Calculated properties

| Compound | Case | Functional | Remark | log10 of the back-reaction rate constant in s⁻¹ at 250 °C |
|---|---|---|---|---|
| bare molybdenum(110) | reaction MoO2(acac)2 → C10H13MoO6* + H* (by C-H scission; MoO2(acac)2 = bis(acetylacetonato)dioxomolybdenum) at a full inhibitor layer of bis(dimethylamino)dimethylsilane (bound by SiMe2(NMe2)2 → SiC6H17N2* + ½ H2; 2.0 per nm²), 1.54 nm² supercell, gas pressure 10 Pa | transition-state theory on rev-vdW-DF2//r2SCAN+rVV10 | not checked against measurements; a product has no bond to the surface, and might desorb; the inhibitors move aside, over an unknown barrier; with estimated vibrations | 4.7 |